formula; symmetry; system; method; remark; result
Zr3Ag5; P4/mmm, tetragonal; (110)-oriented surface, 11.8 Å thin film; HISS; -; computed energy gap 0.00 eV
Ba4Zn3Ge; Pmm2, orthorhombic; neutral V(Zn) (site 1 of 3), 32-atom supercell, elemental reference states; DFT-PBEsol; -; E_f 0.75 eV
ordered Hf3Co2Si0.5Ge2.5; Cm, monoclinic; -; DFT-r2SCAN; -; mean atomic volume 15.7 Å3/atom
PdAgTl2Cl6; Fm-3m, cubic; neutral V(Ag), 40-atom host supercell; DFT-HSE06; doubtful: the run may have ended in a false, metastable or unconverged electronic or spin state; N(E) within ~0.4 eV of EF 0.143 states/eV per atom
Au3Sb2; Ibam; (010) surface, 22.7 Å film; PET-OMAD-S (machine-learned potential); -; surface energy per unit area 0.45 J/m²
Y4RuIr; C2/c, monoclinic; neutral V(Y) (4-fold site), 24-atom host supercell; r2SCAN+SOC; -; N(E) within ~0.4 eV of EF 0.684 states/eV per atom
V4MoPt5; P4/mmm; -; DFT-HSE06; doubtful: it includes the strain energy of another functional's geometry; ΔHf -0.59 eV per atom
Ta3Ru2Al; P4/mmm, tetragonal; (110)-oriented surface, 6.3 Å thin film; HSE12s+SOC; -; computed energy gap 0.00 eV
CaPd4Bi2; P4_2/mnm, tetragonal; (100)-oriented surface, 12.0 Å thin film; DFT-PBEsol; -; electron work function 3.56 eV
Hf4AuZnC2; P-6m2, hexagonal; neutral V(Zn), 32-atom supercell, elemental reference states; DFT-PBEsol; -; E_f 1.78 eV
ordered Mg0.4Cd0.6S0.2Se0.8; R3m, rhombohedral; (11-20)-oriented surface, 8.4 Å thin film; DFT-HSE06; -; computed energy gap 2.76 eV
CaAuBi2; P4/nmm, tetragonal; (101)-oriented surface, 12.6 Å thin film; DFT-PBEsol; -; N(E) within ~0.2 eV of EF 0.454 states/eV per atom
PbS2; Pnnm, orthorhombic; (010)-oriented surface, 10.5 Å thin film; WC; -; electron affinity χ 3.59 eV
BeZnSe2; Pmn21; (100) surface, 9.5 Å film; DFT-HSE06; -; computed minimum direct energy gap 3.316 eV
Ta3W2Mo; Pm, monoclinic; -; r2SCAN+D3(BJ); -; N(E) within ~0.4 eV of EF 0.716 states/eV per atom
La2CoCuO6; R-3, rhombohedral; (11-20)-oriented surface, 5.5 Å thin film; DFT-r2SCAN; -; net magnetic moment μ 0.22 μB/atom
Ca2BiSbO6; R-3, rhombohedral; W(Sb), 1 of 4 replaced; optB88-vdW; doubtful: it includes the strain energy of another functional's geometry; substitution energy -1.76 eV
Sc6Se2S3; C2/m, monoclinic; -; r2SCAN+SOC; -; N(E) within ~0.4 eV of EF 0.518 states/eV per atom
HfZrS2Se2; C2/m; sheet, 3 layers; optB88-vdW; -; computed minimum direct energy gap 0.812 eV
ordered Sn1.5Si0.5GeN4; Cm, monoclinic; -; DFT-HSE06; -; average electron effective mass 0.20 m_0
Ni3Cu; Cmmm, orthorhombic; neutral V(Ni) (next to 4 Cu and 8 Ni), Ni-rich environment, 32 atoms per supercell; DFT-PBEsol; -; E_f 1.51 eV
NbV6Mo2; -; (001) film, about 9 Å thick (on the ordered crystal's own axes), with Cr for the outermost V; DFT-r2SCAN; -; electron work function 3.96 eV
Ge5Si3; P-4m2; -; DFT-r2SCAN; -; "unit cell dimension a 3.948 Å; lattice constant c 11.14 Å"
Ta3Al2; P4/mbm, tetragonal; (100)-oriented surface, 13.8 Å thin film; HISS+SOC; -; electron work function 4.29 eV
Mn4CrSe8; R-3m; -; DFT-r2SCAN; -; "unit cell dimension a 7.298 Å; lattice constant c 18.15 Å"
La2BiO2; I4/mmm; Li substituting for Bi, 1 in 5; DFT-r2SCAN; -; "unit cell dimension a 4.117 Å; lattice constant c 13.97 Å; mean distance between the dopant and its 20 nearest neighbours 3.861 Å; change in average atomic volume 0.085 %"
Sc2Ru3Co; R-3m, rhombohedral; neutral Sc(Ru), 24-atom supercell, elemental reference states; DFT-HSE06; doubtful: it includes the strain energy of another functional's geometry; E_f 0.55 eV
LaAl4; I4/mmm; neutral Al vacancy (5-fold site), 25-atom cell, La-rich; r2SCAN+rVV10; -; E_f -0.07 eV
Mg2MnGaN4; Pmn2_1, orthorhombic; -; PBEsol+DMFT; -; "largest long-lived d-shell local moment in the paramagnetic state 1.903 Bohr magnetons; largest instantaneous d-shell magnetic moment 2.407 Bohr magnetons"
AgCuF3; Pnma, orthorhombic; (100)-oriented surface, 11.1 Å thin film; DFT-PBEsol; -; electron work function 6.35 eV
Sc2ZrN3; Immm, orthorhombic; (001)-oriented surface, 9.5 Å thin film; DFT-PBEsol; -; N(E) within ~0.2 eV of EF 0.273 states/eV per atom
Zn2GeO4; I4_1/amd, tetragonal; Bi(Ge), 1 of 4 replaced; DFT-HSE06; -; computed occupied-unoccupied gap 0.000 eV